DFT results

VMoTaO6 (No. 113), (100) slab, 7.1 Å thick film | hybrid DFT (HSE06) | E_vac − E_CBM 4.93 eV
Rh6PtGa (No. 12), point defect V(Pt)×, vs. pure elements, 32 atoms/cell | vdW-DF2 (remark: doubtful: it includes the strain energy of another functional's geometry) | energy of formation -0.28 eV
Ba3Lu4O9 (No. 155) | SevenNet-l3i5 (machine-learned potential) | elastic tensor component C44 43.08 GPa | Hill-averaged Poisson ratio 0.277 | longitudinal sound velocity vl (polycrystalline) 4.784 km/s | transverse acoustic velocity vT in polycrystalline form 2.657 km/s | ΘD (elastic) 346.7 K
Ga2GeBi (No. 122) | HISS | DOS within ~0.2 eV of EF 0.439 states/eV per atom
BaIrAs2 (No. 63), (100) slab, 11.5 Å thick film | DFT (r2SCAN) | mean NN distance 2.660 Å | film thickness t from the outermost nuclear positions 9.726 Å | minimum nearest-neighbour distance 2.368 Å
SrLa2Cu6 (No. 191), (10-10) slab, 19.1 Å thick film | r2SCAN+SOC | vacuum work function 3.30 eV
Ca2Zn3Ge (No. 26), (010) slab, 7.7 Å thick film | DFT (LDA) | vacuum work function 2.27 eV
LaLu2TaO7 (No. 63), point defect Ti(Ta), substitution level 1/4 | HISS | calculated maximum bandgap in the neighbourhood of the Fermi energy 4.803 eV | calculated E_LUMO − E_HOMO 0.264 eV | net μ_spin per cell 1 μB | max. atomic spin moment ms 0.219 μB
Nb8Au (No. 139), (110) slab, 6.8 Å thick film | hybrid DFT (HSE06) (remark: doubtful: it includes the strain energy of another functional's geometry) | surface energy 2.78 J m⁻²
HgP2 (No. 96), (001) slab, 14.7 Å thick film | DFT (r2SCAN) | calculated band-gap energy 1.51 eV
hcp Li | WC | calculated band-gap energy 0.00 eV; vs measured: Li (phase not stated): band gap 0 eV (a metal, no gap)
DyNi2Ge2 (I4/mmm), (100) surface, 8.1 Å film | PET-OMat-S (machine-learned potential) | surface energy 1.36 J m⁻²
LiScTl2F6 (No. 225), point defect O(F), substitution level 1/18 | hybrid DFT (HSE06) | calculated maximum bandgap in the neighbourhood of the Fermi energy 2.785 eV | calculated E_LUMO − E_HOMO 1.931 eV | net μ_spin per cell 1 μB | max. atomic spin moment ms 0.800 μB
TaCoAl5 (P4/mmm) | SG4 | DOS within ~0.4 eV of EF 0.484 states/eV per atom
In2S2Se (No. 166) | MACE-MPA-0+D3(BJ) (machine-learned potential) | arithmetic mean of the Voigt and Reuss shear moduli 24.70 GPa | E_Hill 63.36 GPa | elastic tensor component C11 112.0 GPa | elastic tensor component C12 45.87 GPa | elastic tensor component C13 24.03 GPa | elastic tensor component C33 57.75 GPa
HfTiCu (P4/mmm), (110) surface, 8.6 Å film | HISS | DOS within ~0.2 eV of EF 0.664 states/eV per atom
HfNb11 (Cmmm), (010) surface, 7.0 Å film | DFT (r2SCAN) | DOS within ~0.2 eV of EF 1.297 states/eV per atom
MnCoO4 (No. 74) | r2SCAN+rVV10 | DOS within ~0.4 eV of EF 0.217 states/eV per atom | DOS spin polarization near EF -90.78 % | max. atomic spin moment ms 2.647 μB
As2O3, point defect V(O)× (site 2 of 3) in a sheet, supercell of 20 atoms | DFT (r2SCAN) | VBM depth below vacuum 5.45 eV
Mo3Ru (No. 223), point defect Ag(Ru), substitution level 1/8 | rMS-RPBEl (remark: doubtful: it includes the strain energy of another functional's geometry) | substitution energy 1.47 eV
SiO2 (No. 5) | DD-PBE0 | calculated maximum bandgap in the neighbourhood of the Fermi energy 10.94 eV | calculated E_LUMO − E_HOMO 10.94 eV; vs measured: SiO2 (amorphous, fused silica): band gap 9.0 eV (298 K)
Sr2In2O5 (No. 12), (100) slab, 14.4 Å thick film | DFT (r2SCAN) | surface energy 0.68 J m⁻²
Ca2SiS4 (No. 70), (001) slab, 11.2 Å thick film | r2SCAN+D3(BJ)-ATM | surface energy 0.54 J m⁻²
Sr2Pd3 (C2/c), Ca substituting for Sr, 1 in 12 | DFT (PBEsol) | substitution energy -0.07 eV
Cu2TlAlSe4 (No. 121), point defect Cd(Cu), substitution level 1/8 | hybrid DFT (HSE06) | calculated maximum bandgap in the neighbourhood of the Fermi energy 0.724 eV | calculated E_LUMO − E_HOMO 0.000 eV
Ag5Al (P4/mmm), neutral Ag vacancy (site 2 of 3), 24-atom cell, Ag-rich | mBEEF (remark: doubtful: it includes the strain energy of another functional's geometry) | energy of formation 0.79 eV
Co5Cu3Al2 (No. 6) | DFT (PBEsol) | atomic volume 11.4 Å³ per atom
Zr4NiGe (No. 97) | DFT (PBEsol) | ΔEf -0.54 eV/atom
Ba2SrAu (No. 123) | optB88-vdW | DOS within ~0.4 eV of EF 1.061 states/eV per atom
MnPd4 (No. 87) | PET-OMat-S (machine-learned potential) (remark: not the ground state) | bulk modulus B0 124 GPa
NaCl-type MgSe, point defect Te(Mg), substitution level 1/27 | hybrid DFT (HSE06) | substitution energy 5.07 eV
GaB2P2Sb (No. 156), (11-20) slab, 3.6 Å thick film | hybrid DFT (HSE06) | VBM depth below vacuum 5.77 eV